DFT results

| compound | symmetry | theory | inverse screening length [Å⁻¹] |
|---|---|---|---|
| monoclinic Li7Mg2Ga7O16 | P2/m, #10 | a fit to the RPA's screening (on r2SCAN's bands) | 1.46 |